Simulation summary

At the HSE06+D3 level, NaH2N [P-421m] (-1% biaxial strain in the (001) plane) shows a calculated smallest direct gap of 4.085 eV, an energy relative to the unstrained cell of 0.432 meV/atom and a mean in-plane stress, positive in tension of -0.567 GPa. At the DSH level, the strontium calcium oxide SrCa₂O₃ [P3̄m1, No. 164] (P = 3 GPa) shows a calculated smallest direct gap of 6.973 eV. According to AM05, W2SO5 [P4mm] (+0.5% biaxial strain in the (110) plane) has a calculated smallest direct gap of 0.583 eV. In experiments on unstrained Cu2CdSiS4 (orthorhombic, Pmn21), the band gap is 2.45 eV. According to HSE, wurtzite-stannite Cu₂CdSiS₄ (uniaxial strain ε = +0.75% along [010]) has a calculated smallest direct gap of 2.351 eV. According to r²SCAN, NaHS [P2₁/m, No. 11] has a calculated smallest direct gap of 4.021 eV. At the evGW0@PBEsol level, Tl₂ZnGeS₄ [I4̄2m, No. 121] shows a calculated smallest direct gap of 1.604 eV. According to LDA (VWN), AlB₂N₃ [Cm, No. 8] (P = 16 GPa) has a calculated smallest direct gap of 3.126 eV. At the HSE level, the strontium phosphide Sr₃P₂ [P3̄m1, No. 164] shows a calculated smallest direct gap of 1.790 eV.